First-principles data

TiNbN2 (titanium niobium nitride) (I4_1/amd), (001) surface, 10.7 Å film by optB86b-vdW => density of states within about 0.2 eV of the Fermi energy 0.454 states/eV per atom
Cu-Zn compound CuZn, film with its surfaces parallel to the (110) planes, about 8 Å thick, with Ti for the outermost Cu by DFT (PBEsol) => density of states within about 0.2 eV of the Fermi energy 1.076 states/eV per atom
body-centered cubic Mo by optB88-vdW => density of states within about 0.2 eV of the Fermi energy 0.655 states/eV per atom, mean magnitude of the group velocity on the Fermi surface 7.957 10⁵ m/s
Pd-Ag compound PdAg2 (C2/m), (100) surface, 9.2 Å film by DFT (PBEsol) => density of states within about 0.2 eV of the Fermi energy 0.324 states/eV per atom